With rev-vdW-DF2//r2SCAN+rVV10, we obtain for tricarbonyl(trimethylenemethane)ruthenium adsorbed on a full inhibitor layer of 2,2,6,6-tetramethyl-3,5-heptanedione (enol) (bound by Hthd → C11H19O2* + ½ H2; 1.7 per nm²) on pristine TiN(100) (1.78 nm² cell) (remark: not checked against measurements) an adsorption energy of the intact molecule, negative when bound of -0.37 eV.
Calculations on the reaction O-H* + SiMe2(nOct)(NMe2) → O-SiMe2(nOct)* + HNMe2 (SiMe2(nOct)(NMe2) = (dimethylamino)dimethyl(octyl)silane) on amorphous HfO2 with 6.7 OH per nm² (2.39 nm² cell) with r2SCAN+rVV10 (remark: not checked against measurements; one patch of a glass that a learned potential made) yield a ΔE_rxn (separated reactants → adsorbed products) of -1.91 eV, a ΔE, separated reactants → separated products of -1.24 eV and a product desorption energy of 0.67 eV.
With transition-state theory on HSE06-D3(BJ)//r2SCAN+rVV10, we obtain for the reaction O-[C5H10F3Si]* + Ru(EtCp)2 → O-Ru(EtCp)* + [C5H10F3Si]EtCp (Ru(EtCp)2 = bis(ethylcyclopentadienyl)ruthenium) at a full inhibitor layer of (dimethylamino)dimethyl(3,3,3-trifluoropropyl)silane (bound by SiMe2(C2H4CF3)(NMe2) + H* → SiC5H10F3* + C2H7N; 2.1 per nm²) on amorphous SiO2 with 4.1 OH/nm² (1.45 nm² cell, gas at 10 Pa) (remark: not checked against measurements; a higher saddle may lie on the way; one patch of a glass that a learned potential made; the slab has a lower form; with estimated vibrations) a base-10 logarithm of the per-site net rate in s⁻¹ at 150 °C, assuming no competing reactions of -40.4, a base-10 logarithm of the per-site net rate in s⁻¹ at 250 °C, assuming no competing reactions of -32.6 and a base-10 logarithm of the per-site net rate in s⁻¹ at 350 °C, assuming no competing reactions of -27.8.